Computed values

| Formula | Symmetry | Functional | Bulk modulus [GPa] |
|---|---|---|---|
| Fe4ZnB4 | P-4m2 | r2SCAN meta-GGA | 207 |